Simulation summary

- Sb-doped Ge (Fd-3m, 6.8×10²⁰ cm⁻³, 1.56 at.% substitutional Sb), periodic charge-neutral doping, pristine r2SCAN lattice constants, SOC not included, using the L-valley conduction band edge: HSE06 on r2SCAN geometries (remark: not checked against measurements; the sampled k-points may miss some valleys) Fermi level relative to the conduction band minimum of the undoped host at the same electron concentration with a jellium background 0.406 eV
- Sb-doped 4H-SiC (P6₃mc, 1.56% of Si sites substituted, 7.6×10²⁰ cm⁻³), ordered neutral h-site dopants, 4 C neighbors, undoped-host lattice (r2SCAN), site sym. 3m, w/o SOC: r2SCAN (remark: not checked against measurements; another form is close in energy, and other methods may prefer it) Fermi level relative to the conduction band minimum of the undoped host at the same electron concentration with a jellium background 0.290 eV
- Sn-doped β-Ga2O3 (C2/m, 1.67% of Ga sites substituted, 6.3×10²⁰ cm⁻³), neutral dopants periodically arranged on Cs sites with 6-fold oxygen coordination, undoped lattice constants from r2SCAN, SOC omitted: LAK on r2SCAN geometries (remark: not checked against measurements) Fermi level relative to the conduction band minimum of the undoped host at the same electron concentration with a jellium background 0.820 eV
- GaAs (F-43m) with Te on 3.12% of the As sites (6.9×10²⁰ cm⁻³), periodic array of neutral dopants, at the undoped r2SCAN lattice, no spin-orbit coupling: r2SCAN (remark: not checked against measurements) Fermi level position above the conduction band edge of the undoped host in the rigid-band approximation (RBA) at the same electron count 0.747 eV, rigid-band density of states at the Fermi level of the undoped host at the same electron concentration 3.3e+21 per eV per cm³
- heavily doped GaAs (F-43m) with 3.7% substitution of As by S ([S] = 8.1×10²⁰ cm⁻³), periodically repeated neutral dopants, lattice constants fixed at the undoped r2SCAN values, no SOC: TASK on r2SCAN geometries (remark: not checked against measurements; the sampled k-points may miss some valleys) Fermi level relative to the conduction band minimum of the undoped host at the same electron concentration with a jellium background 0.686 eV
- Ge-doped InGaZnO4 (R3m, 25% of In sites substituted, 3.1×10²¹ cm⁻³), crystal with separate Ga and Zn layers, neutral dopants in a periodic supercell, undoped r2SCAN lattice parameters, without SOC: TASK on r2SCAN geometries (remark: not checked against measurements) Fermi level relative to the conduction band minimum of the undoped host at the same electron concentration with a jellium background 1.933 eV
- heavily doped SiGe (F-43m) with 0.926% substitution of Ge by Sb ([Sb] = 2.2×10²⁰ cm⁻³), ordered alloy supercell, periodic charge-neutral doping, pristine r2SCAN lattice constants, SOC not included: r2SCAN (remark: not checked against measurements) Fermi level relative to the conduction band minimum of the undoped host at the same electron concentration with a jellium background 0.105 eV
- H-doped β-Ga2O3 (C2/m, 1.67% of O sites substituted, 9.5×10²⁰ cm⁻³), ordered neutral dopants, 3 Ga neighbors (1 tetrahedral), undoped-host lattice (r2SCAN), site sym. m, w/o SOC: TASK on r2SCAN geometries (remark: not checked against measurements; another form is close in energy, and other methods may prefer it; the Fermi level is uncertain) electron Fermi energy referenced to the conduction band edge 0.783 eV